Simulation summary

[r²SCAN] a-InGaZnO4 at a low density of 5.24 g/cm³, O atom (bonded to 1 In and 2 Ga; 3.59 Å from the defect) at interstitial H (charge +1; as a hydroxyl; nearest metals Ga at 2.4 Å, Ga at 2.5 Å, Ga at 2.5 Å, Ga at 2.6 Å and Zn at 2.8 Å) (remark: such values missed their lab check; a learned potential made the glass): quadrupole coupling C_Q of ¹⁷O = 4.14 MHz, field-gradient asymmetry η = 0.29